With DFT (PBEsol), we obtain for Cl6 Cr1 Cs1 V1(112̄0) (space group P312) (12.4 Å thick film) an ionization energy of 4.82 eV.

With SCAN+rVV10, we obtain for Ge1 Ru3 Si1 W1 (space group I4/mmm) a calculated band gap of 0.00 eV.